Task: estimate the r2SCAN+rVV10 result for a surface Rh atom (bonded to 9 Rh, and to O of the adsorbate; 0.1 Å above the adsorbate-free surface's top heavy atom) beside intact adsorbed WOCl4 on clean Rh(111) surface (surface coverage 1.01 nm⁻²) (remark: partly dissociated, with a bond stretched by over 18%; at best metastable, as a reacted form is lower).
Answer: minimum Rh–Rh bond length 2.61 angstrom, longest Rh–Rh bond 2.76 angstrom and Rh–O bond length to the adsorbate 2.13 angstrom